Within PBEsol on r2SCAN+rVV10 geometries, a free-standing slab model of the (011) surface of polar orthorhombic Pmn2_1 HfO2 containing 5 cation layers (O exchanged for NH on both surfaces at 2 per 43 Å² each, indexed to lattice parameters 3.4, 5.1 and 3.8 Å) (remark: not checked against measurements; it may have no barrier to the lower form; sensitive to the arrangement of H; only metastable) is found to have a vacuum level at the polarization's positive face minus that at its negative face of -1.96 eV.

The Hf(Si)-Li(i) associate in α-quartz O2Si (charge 0, spin 1/2, about C2 symmetry, nucleus: O with 1 Si at 1.59 Å, 1 Li at 1.82 Å and 1 Hf at 2.04 Å, 2.04 Å from the atom with the most spin, mean of 2 alike) was studied in HSE06 hybrid DFT (remark: this charge is never the stable one), where its principal ¹⁷O hyperfine value (smallest in size) equals -18.4 MHz, its principal ¹⁷O hyperfine value (middle in size) equals -19.6 MHz, its principal ¹⁷O hyperfine value (largest in size) equals -31.6 MHz and its core-polarization part of the isotropic ¹⁷O hyperfine coupling equals 2.33 MHz.